DFT results

Al2GeTe in I-42d | the relaxation of a second structure type (r²SCAN+rVV10) | calculated band gap Eg in the α-NaFeO2-type structure with the functional used: 0.00 eV
chalcopyrite AgAlTe2 | the relaxation of a second structure type (r²SCAN+rVV10) | calculated band gap Eg in the α-NaFeO2-type structure with the functional used: 0.00 eV